{"compound": "wurtzite GaN", "space_group": "P63mc", "system": "neutral Cu interstitial, 36-atom cell, Ga-rich", "method": "PET-OMat-S+D3(BJ) (machine-learned potential)", "defect formation enthalpy ΔH_f [eV]": 4.72}
{"compound": "In", "space_group": "Fm-3m", "method": "PET-MAD-S 1.6 (machine-learned potential)", "elastic modulus C11 [GPa]": 35.08, "elastic modulus C12 [GPa]": 40.30, "elastic modulus C44 [GPa]": 2.96}
{"compound": "monoclinic Ga5AlP6(010) surface", "space_group": "Cm", "system": "film 5.8 angstroms in thickness", "method": "PET-MAD-S 1.6+D3(BJ) (machine-learned potential)", "γ_surf [J/m2]": 1.08}
{"compound": "CaCo2As2", "system": "(101) film, ~11 Å thick, indexed on the ordered crystal's axes, outermost As replaced by Sb", "method": "DFT-PBEsol", "theoretical electronic band gap [eV]": 0.00}